DFT results

When slip by [001] on (010) in IrSi (Pnma) (between atomic planes 1.63 Å apart, axes b < a < c) is calculated with DFT (r2SCAN) (remark: not checked against measurements), the γ_usf with in-plane atomic positions held fixed and relaxation along the plane normal is 1593 mJ/m², the u_max/u_slip on the γ-line, with relaxation only perpendicular to the slip plane is 0.31 and the maximum restoring stress, relaxation along the plane normal only is 19.35 GPa.
When HfCl4 adsorbed on a full inhibitor layer of trimethoxy(propyl)silane (bound by Si(nPr)(OMe)3 + H* → SiC5H13O2* + CH4O; 2.5 per nm²), less one molecule per cell, on amorphous HfO₂ surface bearing 6.7 OH groups per nm² (1.19 nm² cell, gas at 10 Pa) is calculated with transition-state theory on ωB97M-V//r2SCAN+rVV10 (remark: not checked against measurements; one patch of a glass that a learned potential made; with estimated vibrations), the log10 θ_mol,eq (fractional, non-reactive) at 250 °C is 0.0.
We ran r2SCAN on r2SCAN+rVV10 geometries on a surface Si atom (bonded to 3 Si, and to Mo of the adsorbate; 0.1 Å below the adsorbate-free surface's top heavy atom) beside the adsorbed product of the step Si-H* + MoO2Cl2 → Si-MoO2Cl* + HCl on Si(100)-(2×1) with the dangling bond of every dimer atom saturated by one H (coverage 0.85 per nm²) (remark: the product may have lower forms) and found that its atoms-in-molecules (AIM) charge on Si in the ground state is -0.19 e and its QTAIM charge of Si in the presence of the core hole, including the hole's charge is -1.30 e.
We ran r2SCAN-D4//ωB97X-D3(BJ) on the gas-phase dissociative ionization e⁻ + SiF(NMe2)3 → Si(NMe2)3⁺ + F + 2 e⁻ (remark: not checked against measurements) and found that its 0 K thermochemical limit for the reaction is 11.83 eV.
We ran rev-vdW-DF2 with HSE06 band edges on Rh_Ga in rhombohedral IGZO (R3m) (with the pure elements as reservoirs) (remark: not checked against measurements) and found that its defect formation energy E^f for a mid-gap Fermi level is 4.84 eV and its ground-state defect charge for EF − EV = Eg/2 is 1 e.
When the attack by water, facilitated by aqueous H₂PO₄⁻, that cleaves the Si–N linkage of a Si(NH₂)₃-NH₂ cluster representing silicon nitride (3 further explicit waters, etchant at 1 mol/L, associative path) is calculated with ωB97M-V/C-PCM//B3LYP-D4 (remark: this method missed its lab check), the ΔG(separated reactants → adduct IM3) at 25 °C is 35.2 kJ mol⁻¹, the ΔG(separated reactants → adduct Int4) at 25 °C is 31.5 kJ mol⁻¹, the relative free energy ΔG of the adduct IM5 at 25 °C (separated reactants taken as zero) is 13.2 kJ mol⁻¹, the ΔG(INT6) vs. separated reactants (adduct, 25 °C) is -23.3 kJ mol⁻¹, the Gibbs energy of the sixth transition state relative to the separated reactants (Si-O breaks and H transfer, 25 °C) is 24.8 kJ/mol and the relative Gibbs energy of adduct IM7 at 25 °C (separated reactants = 0) is -32.8 kJ mol⁻¹.
When tetragonal Ir₃Si (I4/mcm) is calculated with rev-vdW-DF2, the ΔfH at T = 298 K within the harmonic approximation is -0.351 eV atom⁻¹.
We ran BEEF-vdW on rev-vdW-DF2 geometries on an ordered monolayer of the phosphonic acid C2H7O3P (R-PO(OH)2 → RPO3H* + ½ H2, R = ethyl) on bare Ru(0001) (4.54 molecules per nm², 2 per cell) (remark: not checked against measurements) and found that its monolayer formation energy per molecule from the uncoated substrate and the vapor (negative values favorable) is -1.55 eV and its surface work function prior to functionalisation is 5.23 eV.